First-principles data

Calculations on the etch step (*O)3SiF + H2O(g) → (*O)2SiF(OH) + *OH (H2O breaking the Si-O back bond) on amorphous SiO<sub>2</sub> slab carrying 4.1 F atoms per nm² of surface (reacting Si: initial d(Si-F) = 1.56 Å, d(Si-O) = 1.61, 1.62, 1.64 Å, 1.62 Å bond broken, 1.45 nm² supercell) with HSE06-D3(BJ)//r²SCAN+rVV10 (remark: not checked against measurements; one patch of a glass that a learned potential made; one site of one small amorphous model; the surface is metastable, as it has a lower form) yield an adsorption energy before reaction (negative if bound) of -0.25 eV and a reaction energy (from the separated reactants to the product) of -1.03 eV.